Simulation summary

Formula	System	Method	Remark	Result
(CH3)3CNH2* dissociation to CH3C(CH2)(CH3)NH2* + H* on PF3/Mo(110) with 3.6 PF3 species/nm²	slab cell with a surface area of 1.12 nm²	r2SCAN+rVV10//rev-vdW-DF2	the same calculation in rev-vdW-DF2 missed its lab check on clean surfaces' barriers	activation barrier from the adsorbed reactant 0.61 eV; energy of the transition state less that on the clean surface, both relative to the gas -0.40 eV
Zn/1H-WS2 free-standing monolayer with two adjacent top-face S monovacancies (one Zn atom)	relaxed adsorption geometry, approach from above	r2SCAN+rVV10	-	Bader charge of Zn 0.30 e; Hirshfeld moment of Zn 0.22 μB; net spin moment 2 μB; shortest Zn-W distance 2.59 Å